With r2SCAN+rVV10, we obtain for a free-standing (011) slab of monoclinic (P21/c) HfO2 with 8 cation layers (εxx = εyy = +3%, clean slab) (remark: not checked against measurements; the k-mesh can miss a band edge) an average ionization potential of the two surfaces of 6.35 eV, an average electron affinity (EA) of the top and bottom surfaces of 1.92 eV and a calculated energy band gap (counting any surface states) of 4.43 eV.
Calculations on a free-standing (011) film of 12 cation layers cut from non-polar orthorhombic (Pbcn) Hf0.5Zr0.5O2 (indexed on a 4.9 × 5.7 × 5.2 Å cell, Hf and Zr in alternate planes, bare) with r2SCAN+rVV10 (remark: the same calculation in HSE06 missed its lab check; the k-mesh can miss a band edge) yield an ionization energy from the bulk VBM at the surface with the higher vacuum level of 8.05 eV and an E_vac − E_VBM(bulk) on the side with the lower vacuum level of 7.66 eV.
Calculations on free-standing wz-AlN(0001) (bulk space group P6_3mc, thickness of 6 cation layers) (2×2 cell (33 Å²), adsorbed ion pairs at 3 per cell, F⁻ on the positive face, H⁺ on the negative face) with HSE06 on r2SCAN+rVV10 geometries (remark: this method missed its lab check; sensitive to the arrangement of H; the k-mesh can miss a band edge) yield an ionisation potential from the bulk valence band maximum at the positively polarised face of 10.26 eV and an ionization energy (IE) from the bulk VBM at the face with negative polarization charge of 4.73 eV.
Calculations on a free-standing (001) slab of monoclinic (P21/c) ZrO2 with 6 cation layers (H2O adsorbed on both faces, 3 per 27 Å² on each) with HSE06 on r2SCAN+rVV10 geometries (remark: this method missed its lab check; some molecules are loosely bound and turn easily; sensitive to the arrangement of H; the k-mesh can miss a band edge) yield an ionization energy from the bulk VBM at the surface with the higher vacuum level of 7.83 eV and an E_vac − E_VBM(bulk) on the side with the lower vacuum level of 6.83 eV.
With r2SCAN+rVV10, we obtain for a free-standing brookite TiO2(001) slab with 6 cation layers (top and bottom surfaces each with 2 NH3 added per 50 Å², Miller indices of the 9.2 × 5.4 × 5.1 Å cell) (remark: not checked against measurements; sensitive to the arrangement of H; the k-mesh can miss a band edge) an average ionization potential of the two surfaces of 6.20 eV, an average electron affinity (EA) of the top and bottom surfaces of 3.42 eV and a calculated energy band gap (counting any surface states) of 2.77 eV.
With one-shot HSE06 on r2SCAN+rVV10 orbitals and geometries, we obtain for an isolated slab of 6 cation layers cut parallel to the (-201) plane of β-Ga2O3 (space group C2/m) (2×1 slab with H2O adsorbed on both sides, 6 per 45 Å² on each, indexed to a 12.2 × 3.0 × 5.8 Å cell) (remark: this method missed its lab check; some molecules are loosely bound and turn easily; sensitive to the arrangement of H; the k-mesh can miss a band edge) an E_vac − E_VBM(bulk) averaged over both surfaces of 7.89 eV.
Calculations on a free-standing (-111) slab of monoclinic (P21/c) ZrO2 with 6 cation layers (bare, doped with 1 Ti for Zr per 44 Å² cell, dopants in the outermost cation layer) with one-shot HSE06 on r2SCAN+rVV10 orbitals and geometries (remark: not checked against measurements; the k-mesh can miss a band edge) yield a depth of the valence band maximum below the vacuum level of the face near the dopants of 7.80 eV, an ionization energy at the surface far from the dopants of 7.60 eV, an electron affinity Eea of the film face nearer the dopant atoms of 2.69 eV, an electron affinity of the far surface of 2.48 eV and a calculated energy band gap (counting any surface states) of 5.11 eV.
With r2SCAN+rVV10, we obtain for free-standing α-Al2O3 in the corundum structure (R-3c, (01-12) slab, thickness = 8 cation layers) (hkl relative to a 4.8 Å × 4.8 Å × 13.0 Å cell, unpassivated) (remark: the same calculation in HSE06 missed its lab check; the k-mesh can miss a band edge) an E_vac − E_VBM(bulk) averaged over both surfaces of 7.29 eV.